Calculated properties

| compound | space group | theory | reflectance (450 nm) [%] | reflectance (550 nm) [%] | reflectance (633 nm) [%] | reflectance (650 nm) [%] |
|---|---|---|---|---|---|---|
| W3Ru3Ir2 | Pmmm | DFT-r2SCAN | 64 | 63 | 62 | 62 |